crystal & symmetry & functional & remark & formation energy [eV/atom] & observed \\
\hline
SrSnTeO6 & P312 & GGA-PBEsol & - & -1.9 & - \\
Zr$_5$Se$_8$ & R$\bar{3}$m, rhombohedral & GGA-PBEsol & - & -1.4 & - \\
Sr$_3$SiS & Pm$\bar{3}$m, cubic & BEEF-vdW & - & -0.8 & - \\
Co$_3$PtPdNi$_7$ & Fmmm, orthorhombic & PET-OMat-S (machine-learned potential) & - & 0.0 & - \\
gallium orthotantalate & P1, triclinic & GGA-PBEsol & - & -2.5 & - \\
rubidium lead trichloride & R$\bar{3}$c, rhombohedral & DFT-LDA & doubtful: it includes the strain energy of another functional's geometry & -1.6 & - \\
ZrTaAg$_8$ & Cmmm, orthorhombic & MACE-MPA-0 (machine-learned potential) & - & 0.1 & - \\
HfZrSTeSe2 & Pm & SCAN+rVV10 & doubtful: it includes the strain energy of another functional's geometry & -1.4 & - \\
vanadium-gallium & P6$_3$/mmc, hexagonal & r2SCAN+rVV10 & - & -0.1 & - \\
TiMoPd$_4$ & C2/m, monoclinic & r²SCAN & - & -0.4 & - \\
Ag$_5$Mn$_2$Sb & I4mm, tetragonal & HSE & doubtful: it includes the strain energy of another functional's geometry & 0.0 & - \\
Zr2CoNiBi2 & P-4m2 & r2SCAN+rVV10 & - & -0.4 & - \\
Fe$_4$Co$_3$PdB$_4$ & Amm2, orthorhombic & rSCAN & doubtful: it includes the strain energy of another functional's geometry & -0.2 & - \\
Y$_6$PdIn$_2$ & P$\bar{6}$2m, hexagonal & r²SCAN & - & -0.5 & - \\
FeCuNi$_3$ & Imm2, orthorhombic & GGA-PBEsol & - & 0.0 & - \\
KAuH$_3$ & I4/mmm, tetragonal & vdW-DF2 & - & -0.3 & - \\
Y$_4$Al$_3$N$_7$ & R3m, rhombohedral & r²SCAN & - & -1.5 & - \\
NiAuCu$_3$In & P3m1, trigonal & RPA@r2SCAN & - & 0.0 & - \\
RuCuCo$_2$Al$_4$ & I4/mmm, tetragonal & BLYP & - & -0.5 & - \\
Cd$_2$Zn$_4$S$_3$Se$_3$ & P3m1, trigonal & HSE & - & -0.8 & - \\
platinous sulfide & P4$_2$/m, tetragonal & GGA-PBEsol & - & -0.5 & PtS (cooperite, P42/mmc): formation enthalpy -81.6 kJ/mol \\
SrCaAu2Pb2 & P-3m1 & TPSS & doubtful: it includes the strain energy of another functional's geometry & -0.5 & - \\
ScPt$_2$Ge & Cmcm, orthorhombic & r²SCAN & - & -1.1 & - \\
Tl2PbGe2Te4 & C2/m & SevenNet-0 (machine-learned potential) & - & -0.2 & - \\